r2SCAN meta-GGA predicts that orthorhombic Ta2Au (Fmmm) (in the unit cell of Ta2Pd) (remark: without LO-TO splitting) has a highest phonon wavenumber at q = 0 (without LO–TO splitting) of 200 cm-1.

PET-OMat-S+D3(BJ) (machine-learned potential) gives antiperovskite Ca3SnO (Pm-3m) ((110) in-plane biaxial strain of +0.75%) (remark: without LO-TO splitting) a highest phonon wavenumber at q = 0 (without LO–TO splitting) of 299 cm-1.